We ran DFT (LDA) on Pb4Te3S [Pm-3m] (remark: doubtful: it includes the strain energy of another functional's geometry) and found that its energy of mixing ΔE_mix (reference states: PbS and PbTe, both in space group Fm-3m) is 61.29 meV per atom.

When ordered PbTe0.5S0.5 [P4/mmm, tetragonal] is calculated with r²SCAN+rVV10 (remark: doubtful: the cell and its end members may not have kept one structure), the energy of mixing ΔE_mix (reference states: PbS and PbTe, both in space group Fm-3m) is 93.36 meV per atom.